Simulation summary

GaInNAs, (11-20) slab, slab thickness of about 7 Å, indexed in the ordered cell, As atoms nearest the surface replaced with Sb by HSE → electron affinity 4.32 eV
SnSi2 (Imm2) by GGA-PBE → volume 25.1 Å³/atom